Computed values

Compound, Space group, Case, Functional, V/N [Å³/atom]
Ge₂ZrTiO₆, #160, +1.2% uniaxial strain parallel to [0001], SevenNet-0 (machine-learned potential), 13.9